DFT results

We ran r2SCAN meta-GGA on Ni3InH (space group Pm-3m) and found that its ρ is 9.35 g/cm³, its energy relative to competing phases is -38 meV per atom, its cohesive energy is 3.88 eV atom⁻¹ and its total density of states (TDOS) at EF is 0.19 per eV per atom.